Simulation summary

Formula  Case  Functional  Remark  Ground-state spin multiplicity
gaseous Ir(OOH)F5  -  ωB97M-V//ωB97X-D3(BJ)  spin-contaminated  2
gaseous PtCl2(tmeda)⁺  cation of: dichloro(tetramethylethylenediamine)platinum  ωB97M-V//ωB97X-D3(BJ)  -  2